Computed values

formula	system	theory	remark	zero-point correction to the activation barrier (from the adsorbed state) [eV]
α-cristobalite SiO2(101) slab terminated by 4.9 single Si–OH groups per nm² of surface	etch step (*O)2SiF2 + HCl(g) + NH3(g) → (*O)SiClF2 + *OH + NH3(g) (HCl breaking the Si-O back bond, with NH3 as the proton's relay; once the site has reacted with 1 HF), A_cell = 1.63 nm²	r²SCAN+rVV10	a proton is already shared or passed in the adsorbed state; the saddle covers only a later part of the step	-0.10